Calculated properties

Cu on Ti's site in amorphous Ti47N33O20, mean over sites / RPBE on r2SCAN geometries (remark: not checked against measurements; a learned potential made the glass; only 2 sites gave a value; sites were chosen for an easy hop of the host's atom) / solute–vacancy binding energy for an adjacent Ti vacancy (positive = attraction) 0.12 eV
gas-phase dissociation MgCp → Mg + Cp / B2GP-PLYP-D3(BJ)//ωB97X-D3(BJ) (remark: not checked against measurements) / bond dissociation energy D_0 1.99 eV